We ran PET-MAD-S 1.6+D3(BJ) (machine-learned potential) on CsMg4PAs2 (P4/mmm, No. 123) and found that its c44 is 16.53 GPa, its Poisson's ratio (Hill) is 0.189, its polycrystalline P-wave velocity is 4.443 km s⁻¹, its isotropic aggregate VS is 2.752 km s⁻¹ and its elastic Debye temperature θD is 306.8 K.

When Zn4S2SeTe (I-42m, No. 121) is calculated with MACE-MPA-0 (machine-learned potential), the c44 is 35.29 GPa, the Poisson's ratio (Hill) is 0.299, the polycrystalline P-wave velocity is 4.403 km s⁻¹, the isotropic aggregate VS is 2.356 km s⁻¹ and the elastic Debye temperature θD is 274.1 K.

When Mn2OsAl3 (P4/mmm) is calculated with HSE06 (remark: doubtful), the c44 is 120.3 GPa, the Poisson's ratio (Hill) is 0.197, the polycrystalline P-wave velocity is 5.764 km s⁻¹, the isotropic aggregate VS is 3.542 km s⁻¹ and the elastic Debye temperature θD is 476.0 K.

We ran PET-OMat-S (machine-learned potential) on TiAuIn (P63/mmc) and found that its c44 is 30.41 GPa, its Poisson's ratio (Hill) is 0.325, its polycrystalline P-wave velocity is 3.858 km s⁻¹, its isotropic aggregate VS is 1.966 km s⁻¹ and its elastic Debye temperature θD is 246.2 K.

We ran MACE-MPA-0 (machine-learned potential) on MoNi3 (P63/mmc) and found that its c44 is 78.01 GPa, its Poisson's ratio (Hill) is 0.313, its polycrystalline P-wave velocity is 5.853 km s⁻¹, its isotropic aggregate VS is 3.052 km s⁻¹ and its elastic Debye temperature θD is 443.9 K.

We ran PBEsol on Hg3SSe2 (P31m, No. 157) and found that its c44 is 12.08 GPa, its Poisson's ratio (Hill) is 0.377, its polycrystalline P-wave velocity is 3.031 km s⁻¹, its isotropic aggregate VS is 1.347 km s⁻¹ and its elastic Debye temperature θD is 149.6 K.

We ran PET-OMat-S (machine-learned potential) on Sr2Na2NiO2Se2 (I4/mmm) and found that its c44 is 31.92 GPa, its Poisson's ratio (Hill) is 0.249, its polycrystalline P-wave velocity is 4.736 km s⁻¹, its isotropic aggregate VS is 2.739 km s⁻¹ and its elastic Debye temperature θD is 335.7 K.

We ran PBEsol on SrGa2P2 (R-3m, No. 166) and found that its c44 is 48.04 GPa, its Poisson's ratio (Hill) is 0.216, its polycrystalline P-wave velocity is 5.374 km s⁻¹, its isotropic aggregate VS is 3.235 km s⁻¹ and its elastic Debye temperature θD is 380.6 K.

We ran GFN1-xTB (tight binding) on ZrSi4C5 (P3m1) and found that its c44 is -31.09 GPa.

When NaKPdH2 (I4mm, No. 107) is calculated with PBEsol, the c44 is 8.11 GPa, the Poisson's ratio (Hill) is 0.264, the polycrystalline P-wave velocity is 3.234 km s⁻¹, the isotropic aggregate VS is 1.831 km s⁻¹ and the elastic Debye temperature θD is 233.3 K.

We ran MACE-MPA-0 (machine-learned potential) on V2W3C2N3 (P-6m2, No. 187) and found that its c44 is 104.4 GPa, its Poisson's ratio (Hill) is 0.340, its polycrystalline P-wave velocity is 6.827 km s⁻¹, its isotropic aggregate VS is 3.358 km s⁻¹ and its elastic Debye temperature θD is 528.4 K.

When SrS3 (P-421m, No. 113) is calculated with PET-OMAD-S (machine-learned potential), the c44 is 26.13 GPa, the Poisson's ratio (Hill) is 0.249, the polycrystalline P-wave velocity is 4.779 km s⁻¹, the isotropic aggregate VS is 2.761 km s⁻¹ and the elastic Debye temperature θD is 329.2 K.

When ZrNbCO (P4/mmm, No. 123) is calculated with MACE-MPA-0 (machine-learned potential), the c44 is 49.90 GPa, the Poisson's ratio (Hill) is 0.361, the polycrystalline P-wave velocity is 7.446 km s⁻¹, the isotropic aggregate VS is 3.473 km s⁻¹ and the elastic Debye temperature θD is 512.5 K.

We ran PET-OMAD-S (machine-learned potential) on CaRh3SiGe (P-6m2, No. 187) and found that its c44 is 85.10 GPa, its Poisson's ratio (Hill) is 0.275, its polycrystalline P-wave velocity is 5.804 km s⁻¹, its isotropic aggregate VS is 3.231 km s⁻¹ and its elastic Debye temperature θD is 422.5 K.

We ran PET-OMat-S+D3(BJ) (machine-learned potential) on Sc2Se3 (R-3m, No. 166) and found that its c44 is 14.86 GPa and its Poisson's ratio (Hill) is 0.246.

When MgTlO6Cl (P312, No. 149) is calculated with HSE06, the c44 is 16.91 GPa, the Poisson's ratio (Hill) is 0.367, the polycrystalline P-wave velocity is 5.564 km s⁻¹, the isotropic aggregate VS is 2.552 km s⁻¹ and the elastic Debye temperature θD is 388.9 K.